Computed values

Q: What does TDDFT on the F centre (PBE0, in an embedded cluster) give for K3Mg2Cl7 (I4/mmm)?
A: The mean F-center absorption energy (TDDFT) is 3.31 eV, the TDDFT transition energy of the lowest F-center sub-band is 2.88 eV and the energy splitting ΔE of the F center's optical absorption band in TDDFT is 0.64 eV.